Simulation summary

[optB88-vdW//rev-vdW-DF2] CO adsorbate on TaSi₂(101̄2), Si-terminated (remark: the same calculation in rev-vdW-DF2 missed its lab check): adsorption energy (negative if bound) = -1.38 eV, formation energy (against CH4(g), H2O(g) and H2(g)) = 1.25 eV
[r2SCAN] CaAuIn (Pnma), r2SCAN structure, axes b < a < c: mean Fermi velocity = 6.46 ×10⁵ m/s
[PBEsol (partly with r2SCAN force constants) + T-matrix and Boltzmann transport] alpha-aluminum(III) oxide, point defect Er_Al, with 1 × 10²⁰ cm⁻³ of charge-neutral defects (remark: the same calculation in r2SCAN missed its lab check): mean phonon-defect scattering rate (2 THz) = 7.1 ns⁻¹, mean phonon-defect scattering rate (3 THz) = 360 ns⁻¹, mean phonon-defect scattering rate (4 THz) = 280 ns⁻¹, mean phonon-defect scattering rate (6 THz) = 88 ns⁻¹, mean phonon-defect scattering rate (8 THz) = 110 ns⁻¹, mean phonon-defect scattering rate (12 THz) = 140 ns⁻¹
[ωB97M-V//ωB97X-D3(BJ)] reaction MoO₂ClBr(g) → MoO₂Cl(g) + Br(g) (remark: not checked against measurements): bond dissociation energy at 0 K = 3.39 eV
[r2SCAN+rVV10//rev-vdW-DF2] the reaction Al(CH3CH(CH2)CH3)2(Me-amd)* → Al(CH3CH(CH2)CH3)2* + Me-amd* on Al/Ni-terminated NiAl(110), Me-amd: N,N'-dimethylacetamidinate (remark: this method puts whole depositions too far uphill): reaction energy (each species adsorbed separately) = -0.05 eV
[rev-vdW-DF2] CH₃CHO* + O* → CH₂CHO* + OH* on Ru(0001): C-H distance in the transition state (breaking bond) = 1.43 Å, H-O distance in the transition state (forming bond) = 1.20 Å, magnitude of the transition state's imaginary frequency (rigid slab) = 1098 cm-1, net Bader charge on the adsorbate in the transition state = -0.98 e, zero-point correction to the forward barrier = -0.12 eV
[r2SCAN + defect scattering theory] Al₃Ru₂ (I4/mmm), point defect Ru_Al, Al site with multiplicity 2 and Wyckoff letter a (remark: not checked against measurements): residual resistivity in the dilute limit (averaged over directions) = 54.1 μΩ cm per at.%, residual resistivity in the dilute limit (along a) = 42.4 μΩ cm per at.%, residual resistivity in the dilute limit (along c) = 77.6 μΩ cm per at.%
[RPBE ΔSCF on r2SCAN+rVV10 geometries] Ir(111), with a quarter layer of O in fcc hollows (2×2), surface Ir atom (bonded to 9 Ir, and to Cl of the adsorbate; 1.2 Å below the adsorbate-free surface's top heavy atom) beside intact adsorbed Si2Cl6, coverage 0.98 per nm² (remark: its lab check passed, but had no case like this; at best metastable, as a reacted form is lower): core-level Ir 4f7/2 binding energy (from the Fermi level, calibrated to one measured line) = 60.22 eV, core-level Ir 4f7/2 binding-energy shift (relative to the substrate's own line) = -0.59 eV
[HSE06-D3(BJ)//r2SCAN+rVV10 with a CCSD(T) cluster correction] hydroxylated α-cristobalite SiO₂(101) (4.9 OH/nm², single silanols), etch step (*O)2SiF2 + CH2F2(g) → (*O)SiF3 + *OCH2F (CH2F2 breaking the Si-O back bond; once the site has reacted with 1 HF), 1.63 nm² supercell (remark: not checked against measurements): adsorption energy before reaction (negative if bound) = -0.31 eV, reaction energy (from the separated reactants to the product) = -0.07 eV
[PBEsol on r2SCAN+rVV10 geometries] free-standing (1̄11) slab of monoclinic (P21/c) ZrO₂ with 5 cation layers, each surface carrying 4 added H₂O per 44 Å² (remark: not checked against measurements; some molecules are loosely bound and turn easily; sensitive to the arrangement of H): magnitude of the difference between its faces' vacuum levels = 0.00 eV
[optB88-vdW//r2SCAN+rVV10] amorphous HfO₂ with 6.7 OH/nm², inhibitor layer of butanoic acid (bound by nPrCOOH + OH* → C4H7O2* + H2O), 1.19 nm² surface unit cell (remark: r2SCAN+rVV10 missed its lab check on layers' densities and losses; one patch of a glass that a learned potential made): reaction energy per added molecule (from 5 to 5.9 per nm²) = 0.36 eV
[binary-encounter-Bethe (BEB) theory on Hartree-Fock orbitals with an ωB97M-V threshold] gaseous Mo(cod)(CO), name: carbonyl(1,5-cyclooctadiene)molybdenum (remark: not checked against measurements; Hartree-Fock's electronic state may differ from DFT's): total electron-impact ionization cross section at 50 eV = 27.3 Å², total electron-impact ionization cross section at 70 eV = 28.8 Å², total electron-impact ionization cross section at 100 eV = 27.9 Å², total electron-impact ionization cross section at 200 eV = 22.2 Å², total electron-impact ionization cross section at 500 eV = 13.0 Å², total electron-impact ionization cross section at 1000 eV = 7.91 Å²
[RPBE//rev-vdW-DF2] cyclo-C(CH₂CH₃)CH₂CH₂CH₂CH₂ adsorbed on the Al/Ir-terminated IrAl(110) surface (remark: the same calculation in rev-vdW-DF2 missed its lab check): formation energy (against CH4(g) and H2(g)) = 7.16 eV
[LDA] anatase-type TiO₂ with Ti-site co-doping by 1 Zn and 1 W per 8 formula units, space group P4̄2m, lowest-energy configuration sampled, fully relaxed at zero pressure, a ≤ b in the parent anatase frame, single domain, strain held fixed, 0 K (remark: the same calculation in r2SCAN+rVV10 missed its lab check): permittivity between fields of ±1 MV/cm (along b) = 43.6, polarization induced by 1 MV/cm (along b) = 3.77 μC/cm², energy density stored at 1 MV/cm (along b) = 1.88 J/cm³
[r2SCAN] interstitial O at the coincidence interface of tetragonal MoSi2(110) with bcc Ta(110), one solute atom per 1.06 nm², matched at 3:7 surface cells, rotated by 24.7°, Ta strained by 1.4% and -3.1% (remark: not checked against measurements; an idealized interface, with no sites tried inside the Ta; the conductor would break within itself first): free-surface segregation energy from an interstitial site in bulk MoSi2 (negative if bound) (solute on the MoSi2 fracture surface) = -4.75 eV
[r2SCAN+rVV10 on rescaled rev-vdW-DF2 geometries] Ru-doped W(100) (one substitutional dopant, site 4.6 Å below the surface) (remark: the same calculation in rev-vdW-DF2 missed its lab check on pure metals): substitution energy (Ru taken from solid Ru, W returned to solid W) = 0.62 eV